Task: estimate the DFT-PBEsol result for Ta2Ir (I4/mmm) (same cell size and shape as Zr2Ir).
Answer: density of states within about 0.2 eV of the Fermi level 1.058 states/eV per atom, mean Fermi velocity 4.094 10⁵ m/s, Drude plasma energy (mean over directions) 5.608 eV, Drude plasma energy (in the basal plane) 5.867 eV, Drude plasma energy (along c) 5.050 eV and resistivity times mean free path, ρλ (mean over directions) 8.050 10⁻¹⁶ Ω m²

Task: estimate the DFT-PBEsol result for LuCoC2 (Amm2) (+1.5% shear strain between [001] and [010]).
Answer: density of states within about 0.2 eV of the Fermi level 0.397 states/eV per atom, energy relative to the unstrained cell 1.163 meV/atom and shear stress 2.259 GPa